ScSbO4 (P2_1/c), (001) surface, thickness t = 7.9 Å by HISS → calculated energy band gap 4.72 eV
vanadium mononitride (I4_1md), vanadium-site nickel (Ni_V), site fraction 1/18 by r2SCAN+rVV10 → substitution energy E_sub 4.45 eV
ordered Ir3Sn0.75Ge0.25 (P-42m) by r²SCAN → N(E) within ~0.4 eV of EF 0.642 states/eV per atom
Ti3RuCu2 (P4/mmm), neutral Ti vacancy (next to 4 Cu and 4 Ru), 24-atom cell, from the pure elements by HSE (remark: doubtful: it includes the strain energy of another functional's geometry) → defect formation energy 2.49 eV
TiNi2 (Fmmm) by MS-PBEl → N(E) within ~0.4 eV of EF 0.916 states/eV per atom
SrCa2Zn2 (Cmmm), (100) surface, thickness t = 6.6 Å by r²SCAN → calculated energy band gap 0.00 eV
johachidolite CaAlB3O7, aluminum-site zinc (Zn_Al), site fraction 1/4 by HSE → substitution energy E_sub 6.54 eV
Ag4Zn5 (I4/mmm), In substituting for Zn (next to 4 Ag and 8 Zn), 1 in 15 by PET-OMat-S (machine-learned potential) → substitution energy E_sub 0.48 eV
Ba2PI (R-3m), neutral barium-site vacancy (V_Ba), pure-element reservoirs, 28-atom supercell by HSE (remark: doubtful: it includes the strain energy of another functional's geometry) → defect formation energy 4.84 eV
MgRh2Al (P4/mmm), neutral Al-on-Mg antisite, 32-atom cell by HSE → N(E) within ~0.4 eV of EF 0.226 states/eV per atom
Cu2VSe2S2 (Cmm2) by LDA → N(E) within ~0.4 eV of EF 0.630 states/eV per atom
CdHgZn2Se4 (P-42m), neutral selenium-site vacancy (V_Se), calculated in a cell of 32 atoms by M06-SX → calculated largest energy gap near the Fermi level 2.167 eV, calculated energy gap between occupied and unoccupied states 2.167 eV
PtAuAg2 (R-3m) by WC (remark: doubtful) → N(E) within ~0.4 eV of EF 0.382 states/eV per atom
MgCu2GeTe4 (I-42m), tellurium-site arsenic (As_Te), 12.5% As substitution by HSE → calculated largest energy gap near the Fermi level 0.737 eV, calculated energy gap between occupied and unoccupied states 0.000 eV
TlCrOsO6 (P312) by HSE → largest single-site spin moment (m_max) 2.296 μB
Sn3S2Se4, neutral tin-site vacancy (V_Sn) (next to 1 S and 5 Se) in a sheet, pure-element reservoirs, 27-atom supercell by GGA-PBEsol → defect formation energy 2.47 eV
Zn2CdTe3 (Cmc2_1), (100) surface, thickness t = 13.1 Å by SG4 → IP 5.22 eV
La2ScInO6 (P2_1/c), (010) surface, thickness t = 5.7 Å by GGA-PBEsol → average nearest-neighbor distance 2.085 Å, slab thickness between the outermost nuclei 4.720 Å, shortest interatomic distance d_min 1.949 Å
zircon-type lutetium orthovanadate by GGA-PBEsol → median optical excitation energy 6.737 eV
PbCd3S4 (Cm), (010) surface, thickness t = 8.4 Å by LDA (remark: doubtful: it includes the strain energy of another functional's geometry) → surface energy γ 0.42 J/m²
AlVO4 (Fd-3m) by r²SCAN → hole effective mass mh* harmonically averaged over directions 1.416 m0
CrMn2InN (Cmmm), neutral antisite manganese on the nitrogen sublattice (Mn_N), calculated in a cell of 30 atoms by GGA-PBEsol (remark: doubtful) → N(E) within ~0.4 eV of EF 0.912 states/eV per atom, spin polarization ratio near the Fermi energy 3.62 %, total spin magnetic moment of the cell 1.352 μB, largest single-site spin moment (m_max) 1.752 μB
AsS2 (P2_1), arsenic-site gallium (Ga_As) (site 3 of 4), site fraction 1/8 by evGW@r2SCAN → calculated largest energy gap near the Fermi level 2.692 eV, calculated energy gap between occupied and unoccupied states 2.692 eV
CrMn3S6 (R-3), manganese-site titanium (Ti_Mn) (site 2 of 2), site fraction 1/9 by PBEsol+DMFT → highest long-lived on-site d-electron moment in the paramagnetic (PM) phase 4.200 μB, largest instantaneous d-electron local moment 4.283 μB
NbSn2Te4Se2 (C2/m) by r²SCAN (remark: doubtful: it includes the strain energy of another functional's geometry) → ΔEf -0.34 eV atom⁻¹
Ir4Co3Ru2 (Imm2) by PET-OMat-S (machine-learned potential) → transverse sound velocity vt of the polycrystalline aggregate 3.239 km/s, ΘD (elastic) 451.1 K
Mg6Bi2N (Fm-3m) by HSE → calculated energy band gap 0.00 eV
MgPdAuZn5 (C2/m) by r²SCAN → D_calc 8.784 g/cm³, average nearest-neighbor distance 2.625 Å, a 10.37 Å, b 8.529 Å, unit cell dimension c 5.835 Å, conventional-cell β 106.4 deg
CdGeBr4 (C2/m), two-dimensional structure, 1 ML by HSE → IP 7.02 eV
CaTi2Ga4 (I4/mmm), neutral native gallium interstitial (Ga_i), calculated in a cell of 28 atoms by r2SCAN+rVV10 → N(E) within ~0.4 eV of EF 0.619 states/eV per atom
KNa2AsS4 (I-42m), neutral As-on-Na antisite, 32-atom cell, from the pure elements by r2SCAN+D3(BJ)-ATM → defect formation energy 3.97 eV
RhAgTe4 (P2/m) by r²SCAN → N(E) within ~0.4 eV of EF 0.335 states/eV per atom